DFT results

KHg2F6 (space group C2/m, monoclinic) was studied in r2SCAN+rVV10, where its density of states at the Fermi level with spin-orbit coupling equals 0.30 per eV per atom.